We ran r2SCAN+rVV10 on BiTi2O6 in C2/c and found that its density is 6.02 g/cc, its signed distance to the hull of all other phases (positive above) is 17 meV/atom and its crystal binding energy relative to isolated atoms is 5.92 eV per atom. When cubic Mn3TaN4 in #215 is calculated with r2SCAN, the atomic volume is 12.3 Å³/atom. When Sr7Cu4Tc6O21 in P-1 is calculated with r2SCAN+U, the total magnetic moment per atom is 0.00 μB/atom. When monoclinic Li3MnAl2NbO7 in #7 is calculated with r2SCAN, the atomic volume is 9.0 Å³/atom. We ran r2SCAN on monoclinic Y2PtZrO6 in #8 and found that its atomic volume is 13.5 Å³/atom. When orthorhombic perovskite lanthanum vanadite is calculated with HSE06, the mean altermagnetic spin-splitting energy calculated with the HSE06 hybrid functional is 0.011 eV. When VFeRhGa in F-43m is calculated with revTPSS, the density is 9.20 g/cc and the density of states at the Fermi level is 0.56 per eV per atom. When orthorhombic Ti2SiN4 in #51 is calculated with r2SCAN+rVV10, the atomic volume is 10.0 Å³/atom. When triclinic Li2Cr2B4O9(OH)3 in #1 is calculated with r2SCAN+U, the atomic volume is 7.3 Å³/atom. When orthorhombic BaZrSnO5 in #44 is calculated with r2SCAN, the total magnetic moment per atom is 0.00 μB/atom. We ran r2SCAN on rhombohedral Ca7SnO8 in #160 (nonmagnetic calculation) and found that its E_form is -2.90 eV per atom. We ran r2SCAN on Cu3ZrO4 in P1 and found that its maximum local magnetic moment is 0.59 μB, its μ0M is 0.03 T, its abs(P(EF)) is 95 % and its energy gain of the FM state over the most stable alternative spin configuration is -33 meV per magnetic atom. We ran r2SCAN+rVV10 on tetragonal Pb3O2 in #129 and found that its E_form is -0.93 eV per atom. We ran r2SCAN+rVV10 on MgSO3·5H2O in P1 and found that its rigidity modulus is 13 GPa and its tensile modulus is 35 GPa. When Mn5Co2Al in P4/nmm is calculated with r2SCAN (remark: not an altermagnet), the current spin polarization P (maximized over direction) is 0.00 %, the maximum altermagnetic spin splitting is 0.00 eV and the mean altermagnetic band splitting is 0.000 eV. We ran r2SCAN on K4Pt5I6Cl12 in P-1 and found that its rigidity modulus is 4 GPa and its tensile modulus is 10 GPa. When Fe3RhSi4 in R3 is calculated with r2SCAN, the atomic volume is 11.5 Å³/atom. We ran r2SCAN+rVV10 on orthorhombic TiTeF8 in #29 and found that its atomic volume is 14.6 Å³/atom. When hexagonal Nb3V2N6 in #193 (double counting: fixed, bands: r2scan, kelvin: 600) is calculated with r2SCAN+DMFT at 600 K with a fixed double counting, the smaller of the magnetic-ion shares of the valence and conduction band edge states in DMFT, taken as 0 when no gap exists or a wide band sets it is 0.00 %. We ran r2SCAN+U on monoclinic Mn3SiO8 in #12 and found that its rigidity modulus is 147 GPa and its tensile modulus is 372 GPa. When Yb2MoN4 in P21/c is calculated with r2SCAN, the density is 8.75 g/cc, the signed distance to the hull of all other phases (positive above) is 21 meV/atom and the crystal binding energy relative to isolated atoms is 5.22 eV per atom. When orthorhombic iron telluride in #67 is calculated with r2SCAN+rVV10, the total magnetic moment per atom is 0.00 μB/atom. When Y3AlSb4 in Pmn21 is calculated with r2SCAN+rVV10, the total magnetic moment per atom is 0.00 μB/atom. When monoclinic AuSbF2 in #5 is calculated with r2SCAN+rVV10, the atomic volume is 17.3 Å³/atom.